Within LC-ωPBE-D3(BJ)/SMD//B3LYP-D4, the aqueous cleavage of the Si-O bond of Si(OH)3-OGa(OH)2(H2O) (a cluster model of a silicate of Ga) by water (3 further explicit waters, in pure water, associative path) (remark: this method missed its lab check; includes the metal's uptake of water; the metal may hold too few waters; forms with a further bridge, which can be much lower, were left out) is found to have a Gibbs energy of the reactant complex relative to the separated reactants (25 °C) of -14.5 kJ/mol, a Gibbs energy of the first transition state relative to the separated reactants (Si-O forms, 25 °C) of 52.4 kJ/mol, a Gibbs energy of the first intermediate relative to the separated reactants (adduct, 25 °C) of 49.3 kJ/mol, a Gibbs energy of the second transition state relative to the separated reactants (H transfer, 25 °C) of 60.7 kJ/mol, a Gibbs energy of the second intermediate relative to the separated reactants (adduct, 25 °C) of 39.9 kJ/mol and a Gibbs energy of the third transition state relative to the separated reactants (Si-O breaks, 25 °C) of 49.4 kJ/mol.
OH⁻-induced splitting of GaCl2(H2O)-AsH2 (GaAs model cluster) at its Ga–As bond under aqueous conditions (hydrolytic pathway, 1 M etchant, 3 added explicit waters) was studied in ωB97M-V/C-PCM//B3LYP-D4 (remark: this method missed its lab check; includes the metal's uptake of water; the metal may hold too few waters), where its Gibbs energy of the reactant complex relative to the separated reactants (25 °C) equals -79.3 kJ/mol, its Gibbs energy of the first transition state relative to the separated reactants (Ga-As breaks, 25 °C) equals 18.9 kJ/mol, its Gibbs energy of the intermediate relative to the separated reactants (with the bond broken and no new group other than water on the metal, 25 °C) equals 1.8 kJ/mol and its Gibbs energy of the product complex relative to the separated reactants (25 °C) equals -70.0 kJ/mol.